Task: estimate the DFT (r2SCAN) result for MgRh4Zn3 in R-3m.
Answer: density of states N(E) averaged over approximately EF ± 0.2 eV 0.575 states/eV per atom

Q: What does DFT (r2SCAN) give for the Pb4SSe2Te (110) surface in P4/mmm, tetragonal (film 6.2 angstroms in thickness)?
A: The conduction band minimum below the vacuum level is 3.01 eV.

Task: estimate the SevenNet-l3i5 (machine-learned potential) result for Co2Pd6Ni in Fmmm, orthorhombic.
Answer: cell volume per atom 13.8 A^3/atom

Task: estimate the DFT-LDA result for Pb substituting for Tl in Tl2ReCl6 in Fm-3m (1 in 8) (remark: not the ground state; doubtful: it includes the strain energy of another functional's geometry).
Answer: ΔE_sub 0.15 eV

Q: What does TASK give for Sc_Sr in SrO2 in Cmcm, orthorhombic (1 in every 16 substituted)?
A: The total spin moment per cell is 1 μ_B and the largest single-site spin moment (m_max) is 0.603 μ_B.

Q: What does hybrid DFT (HSE06) give for the MnCo4 (110) surface in I4/m, tetragonal (film 7.7 angstroms in thickness)?
A: The magnetic moment is 2.37 μB/atom.

Q: What does DFT-LDA give for γ-MnO2 in C2/m, monoclinic (remark: not the ground state)?
A: The magnetic moment is 1.00 μB/atom.

Task: estimate the DFT (r2SCAN) result for a neutral Ti-on-Al antisite in Ti2Al in P-62m (36-atom cell, Al-rich).
Answer: E_form 1.02 eV

Q: What does DFT (r2SCAN) give for Sn_Al in In6AlN7 in R3m, rhombohedral (1 in every 4 substituted)?
A: The length of lattice vector a is 3.488 Å, the lattice parameter c is 60.04 Å, the ⟨d⟩ from the doped site to its 4 NNs is 2.167 Å and the per-atom volume change ΔV/V0 is 1.428 %.

Task: estimate the DFT (PBEsol) result for Ca3Ag2Zn7 in R-3m, rhombohedral.
Answer: cell volume per atom 18.5 A^3/atom

Q: What does hybrid DFT (HSE06) give for Co2Al3Ga in Pn-3m, cubic?
A: The density of states N(E) averaged over approximately EF ± 0.4 eV is 0.449 states/eV per atom.

Task: estimate the PET-OMAD-S (machine-learned potential) result for YGaN2 in P3m1.
Answer: formation energy per atom -0.94 eV/atom